DFT results

We ran r2SCAN meta-GGA on the (100) surface of SrMg2Sn2 (P4/nmm) (7.1 Å film) and found that its mean nearest-neighbour (NN) spacing is 2.932 Å, its distance between the top and bottom atomic planes of the slab is 5.365 Å and its min. internuclear distance is 2.740 Å.

We ran DFT (PBEsol) on the (100) face of MnPt5 (Cmmm) (slab thickness = 7.7 Å) and found that its mean nearest-neighbour (NN) spacing is 2.678 Å, its distance between the top and bottom atomic planes of the slab is 5.899 Å and its min. internuclear distance is 2.638 Å.

When a (110) film of HfAuAg (about 8 Å thick, with Hg for the outermost Ag) is calculated with DFT (PBEsol), the mean nearest-neighbour (NN) spacing is 2.854 Å, the thickness t measured between outermost atomic centres is 5.820 Å and the shortest interatomic distance between a substituted site and the remainder of the film is 2.890 Å.

We ran DFT (PBEsol) on a (11-20) thin film of Sc2Ag2C (≈10-Å-thick layer with the outermost Sc substituted by Mg, indices in the ordered crystal's lattice basis) and found that its mean nearest-neighbour (NN) spacing is 2.367 Å, its thickness t measured between outermost atomic centres is 7.928 Å and its shortest interatomic distance between a substituted site and the remainder of the film is 2.132 Å.

When the (110) face of SrSc4Ni5 (P4/mmm) (slab thickness = 9.0 Å) is calculated with r2SCAN meta-GGA, the mean nearest-neighbour (NN) spacing is 2.581 Å, the distance between the top and bottom atomic planes of the slab is 8.244 Å and the min. internuclear distance is 2.445 Å.

When the (100) face of SrRhCoSi2 (I-4m2) (slab thickness = 6.0 Å) is calculated with r2SCAN meta-GGA, the mean nearest-neighbour (NN) spacing is 2.442 Å, the distance between the top and bottom atomic planes of the slab is 4.653 Å and the min. internuclear distance is 2.193 Å.

We ran DFT (PBEsol) on a (10-10) thin film of LiYCu2P2 (thickness ~14 Å, Au replacing the outermost Cu atoms) and found that its mean nearest-neighbour (NN) spacing is 2.434 Å, its thickness t measured between outermost atomic centres is 12.80 Å and its shortest interatomic distance between a substituted site and the remainder of the film is 2.341 Å.

We ran DFT (PBEsol) on the (11-20) surface of Cr2GaN (R3m) (4.2 Å film) and found that its mean nearest-neighbour (NN) spacing is 2.021 Å, its distance between the top and bottom atomic planes of the slab is 3.038 Å and its min. internuclear distance is 1.811 Å.

We ran HSE06 hybrid DFT on the (111) surface of Rb2PoBr6 (Fm-3m) (6.2 Å film) and found that its mean nearest-neighbour (NN) spacing is 2.942 Å, its distance between the top and bottom atomic planes of the slab is 3.166 Å and its min. internuclear distance is 2.761 Å.

We ran r2SCAN meta-GGA on the (0001) face of TaSn2 (P6422) (slab thickness = 14.8 Å) and found that its mean nearest-neighbour (NN) spacing is 2.842 Å, its distance between the top and bottom atomic planes of the slab is 12.84 Å and its min. internuclear distance is 2.742 Å.

We ran HSE06 hybrid DFT on the (100) face of Sc2Ga3AlN6 (C2/m) (slab thickness = 9.1 Å) and found that its mean nearest-neighbour (NN) spacing is 2.021 Å, its distance between the top and bottom atomic planes of the slab is 7.473 Å and its min. internuclear distance is 1.965 Å.

We ran r2SCAN meta-GGA on the (11-20) face of Mo2CoNi2Si4 (P-3m1) (slab thickness = 5.6 Å) and found that its mean nearest-neighbour (NN) spacing is 2.298 Å, its distance between the top and bottom atomic planes of the slab is 3.968 Å and its min. internuclear distance is 2.239 Å.